First-principles data

Crystal, Space group, System, Functional, Remark, Result, expt.
LiVSe2, R3m, -, DFT-LDA, doubtful, mean electronic relative permittivity 16.56; long-wavelength refractive index (mean over directions) 4.070, -
WSi2C3, -, "(010) film, about 14 Å thick (on the ordered crystal's own axes)", vdW-DF3-opt1, -, work function 5.39 eV, -
Rh2Al3, P-3m1, -, DFT-LDA, -, density of states within about 0.4 eV of the Fermi level 0.513 states/eV per atom, -
Cd3ZnSSe3, Amm2, -, r2SCAN meta-GGA, -, lattice constant a 4.195 Å; lattice constant b 8.423 Å; lattice constant c 11.94 Å, -
ScZr3Cu4, P4/mmm, -, r2SCAN meta-GGA, -, lattice constant a 3.235 Å; lattice constant c 13.12 Å; density 6.924 g/cm³; mean distance to the nearest neighbour 2.810 Å; shortest distance between two atoms 2.806 Å, -
Pb4S3Se, P-1, "neutral Se vacancy, pure-element reservoirs, 32-atom supercell", HSE06 hybrid DFT, doubtful: it includes the strain energy of another functional's geometry, formation energy 2.46 eV, -
FeNi4, I4/m, -, r2SCAN meta-GGA, -, volume 10.8 Å³ per atom, -
In2Ge, Fm-3m, -, r2SCAN meta-GGA, -, formation energy 0.12 eV per atom, -
GdF3, Pnma, "(010) surface plane, thickness t = 3.5 Å", r2SCAN meta-GGA, -, net magnetic moment 1.75 μB per atom, -
Ag2PbMnCl6, R-3, "(11-20) surface plane, thickness t = 13.3 Å", BEEF-vdW, -, electron affinity 4.29 eV, -
V4AlC2P, P-6m2, "N-for-C substitution, 1/8 substitution", r2SCAN meta-GGA, -, density of states within about 0.4 eV of the Fermi level 0.517 states/eV per atom, -
MnI4, P-1, "neutral Mn interstitial, 30-atom cell", HSE06 hybrid DFT, "doubtful: the k-mesh, or the interpolation on it, may be too coarse", calculated gap between filled and empty levels 0.150 eV, -
RuCo4Si5, P4/mmm, -, r2SCAN meta-GGA, -, elastic constant C33 453.6 GPa; elastic constant C44 73.75 GPa; Poisson's ratio (Hill average) 0.369; longitudinal speed of sound in a polycrystal 6.944 km/s; transverse speed of sound in a polycrystal 3.163 km/s; elastic Debye temperature 480.5 K, -
Y4AlS3, Cmmm, "In-for-Al substitution, 1/4 substitution", MS0, -, density of states within about 0.4 eV of the Fermi level 0.340 states/eV per atom, -
K16Au4TeCl11, I4/mmm, -, HSE06 hybrid DFT, -, largest spin moment on one atom 0.692 μB, -
K2Hg2AsSb, P3m1, -, DFT (PBEsol), -, lowest optical phonon at the zone centre (negative if imaginary) 29.46 cm⁻¹, -
Al6Ge5, R-3c, "As-for-Ge substitution (6-fold site), 1/30 substitution", PBEsol+D3(BJ), -, calculated widest gap near the Fermi level 0.305 eV; calculated gap between filled and empty levels 0.000 eV, -
Mn2AlSi, P4/mmm, "(110) surface plane, thickness t = 8.1 Å", HSE06 hybrid DFT, -, net magnetic moment 1.67 μB per atom, -
Ga3BAs4, P3m1, "neutral B vacancy, pure-element reservoirs, 32-atom supercell", PET-OMat-S (machine-learned potential), -, formation energy 0.17 eV, -
V12CuGe3, Pmmm, "neutral vanadium vacancy (site 3 of 5), periodic cell with 32 atoms", DFT (PBEsol), -, density of states within about 0.4 eV of the Fermi level 1.218 states/eV per atom, -
MgBeZn2O4, I-42m, "neutral Zn vacancy, periodic cell with 40 atoms", DD-r2SCANH, -, calculated widest gap near the Fermi level 2.862 eV; calculated gap between filled and empty levels 0.000 eV; net spin moment of the cell 2 μB; largest spin moment on one atom 0.381 μB, -
rock-salt HfC, Fm-3m, "Re substituting for Hf, 1 in 16", DFT (PBEsol), -, substitution energy 3.12 eV, -
CoSb2-type RhP2, -, -, r2SCAN meta-GGA, -, calculated band gap 0.46 eV, "optical gap = 1.0 eV (powder, 298 K, approximate, diffuse reflectance)"
CdHgZnS3, P21, -, HSE06 hybrid DFT, -, formation energy -0.66 eV per atom, -
Ga4NP2As, Cm, "O-for-P substitution (site 2 of 2), 1/8 substitution", r2SCAN+rVV10, -, calculated gap between filled and empty levels 0.000 eV, -
CaPt2GaSn, P4/nmm, "(100) surface plane, thickness t = 8.5 Å", DFT (PBEsol), -, work function 4.00 eV, -
TbB2, P6/mmm, "(11-20) surface, 8.0 Å film", DFT (PBEsol), -, density of states within about 0.2 eV of the Fermi level 1.980 states/eV per atom; spin polarisation near the Fermi level -82.07 %; largest spin moment on one atom 6.058 μB, -
Ag7In6, R-3m, "(10-11) surface plane, thickness t = 4.8 Å", HSE06 hybrid DFT, -, calculated band gap 0.00 eV, -
Ca2PtAl3, R-3m, "Mg-for-Ca substitution, 6.25% Mg-doped", OFR2, -, density of states within about 0.4 eV of the Fermi level 0.438 states/eV per atom, -
CrNi5Zn4, P4/mmm, "(110) surface, 7.3 Å film", r2SCAN+rVV10, doubtful, density of states within about 0.2 eV of the Fermi level 0.585 states/eV per atom, -
LiZnCl3, -, "neutral Cl vacancy (2-fold site) in a sheet, periodic cell with 40 atoms", HISS, -, calculated widest gap near the Fermi level 2.618 eV; calculated gap between filled and empty levels 2.123 eV; net spin moment of the cell 1 μB; largest spin moment on one atom 0.109 μB, -
TaMnRh6, P4/mmm, -, AM05, doubtful: it includes the strain energy of another functional's geometry, formation energy -0.33 eV per atom, -